First-principles data

lone Sn in HfO2 at Δμ(O) = −1 eV / HSE / thermal trap depth (1st electron): 0.812 eV / optical trap depth of the first electron: 2.05 eV / BE: 0.000 eV
three-coordinated O vacancy next to the Sr dopant in ZrO2 (Δμ(O) = −2 eV) / VASP (PBEsol, Makov-Payne) / thermal trap depth (1st electron): 0.636 eV / ionic relaxation energy for the first excess electron: 0.825 eV / BE: 1.50 eV
F (CN = 4) neighboring Ti (Y2O3 host, Δμ(O) = −4.5 eV) / VASP (PBEsol, Makov-Payne) / thermal trap depth (1st electron): 1.04 eV / ionic relaxation energy for the first excess electron: 1.08 eV / BE: -0.0591 eV